Calculated properties

formula, symmetry, functional, bulk modulus [GPa]
CuAl2Cr3S8, R3m, r²SCAN, 98